Calculated properties

[DFT (PBEsol)] chalcopyrite copper indium disulfide, I on the S site, 1 in every 16 substituted: ΔE_sub = 1.40 eV
[DFT (PBEsol)] tetragonal Cu₃AsS₄, Ni on the As site, 1 in every 5 substituted: ΔE_sub = -0.33 eV
[DFT (r2SCAN)] monoclinic Sc₅GeS₅ (No. 12), Cl on the S site (site 2 of 3), 1 in every 20 substituted: ΔE_sub = 0.64 eV
[MACE-MPA-0 (machine-learned potential)] GaAlPAs (P3m1), Si substituting for P, 1 in 9: ΔE_sub = 1.74 eV
[SevenNet-l3i5 (machine-learned potential)] rhombohedral Cu₆Zn (No. 148), Li on the Zn site, 1 in every 4 substituted: ΔE_sub = 0.14 eV
[DFT (PBEsol)] tetragonal GaSiTe₄ (No. 82), Zn on the Ga site, 1 in every 8 substituted: ΔE_sub = 0.32 eV
[MACE-MPA-0 (machine-learned potential)] cubic SrYPb₆ (No. 225), Ag on the Pb site, 1 in every 24 substituted: ΔE_sub = 0.27 eV
[r2SCAN+D3(BJ)] monoclinic ScBr₂I (No. 12), Zr on the Sc site, 1 in every 8 substituted: ΔE_sub = 1.77 eV
[DFT (PBEsol)] tetragonal PdTl₂Br₂Cl₄ (No. 139), Zn on the Tl site, 1 in every 8 substituted: ΔE_sub = 1.00 eV
[PET-OMat-S (machine-learned potential)] Bi2Sb2S3Te3, Pb substituting for Bi in a sheet, 1 in 4: ΔE_sub = -0.15 eV
[PET-OMat-S (machine-learned potential)] indium(III) antimonide-IV (No. 63), Ge on the Sb site (6-fold site), 1 in every 12 substituted: ΔE_sub = 0.47 eV
[mBEEF] 2H-tin(IV) sulfide (No. 164), Ag on the Sn site, 1 in every 9 substituted (remark: doubtful: it includes the strain energy of another functional's geometry): ΔE_sub = 3.08 eV
[DFT (PBEsol)] tetragonal PdAuIn₂ (No. 123), Mn on the Pd site, 1 in every 8 substituted (remark: doubtful): ΔE_sub = 1.77 eV
[AM05] ilmenite-type LN (No. 148), Ga on the Li site, 1 in every 8 substituted (remark: doubtful: it includes the strain energy of another functional's geometry): ΔE_sub = 3.29 eV
[hybrid DFT (HSE06)] RhPtCu6 (P4/mmm), Ni substituting for Rh, 1 in 4: ΔE_sub = 0.12 eV
[hybrid DFT (HSE06)] A15 Ta₃Sn, Sb on the Sn site, 1 in every 16 substituted: ΔE_sub = -0.48 eV